DFT results

RS-DDH run on Mg2InSbO6 (space group No. 146) finished: theoretical smallest direct gap = 4.840 eV
PBEsol run on PbCuSeF (space group No. 129) finished: theoretical smallest direct gap = 1.243 eV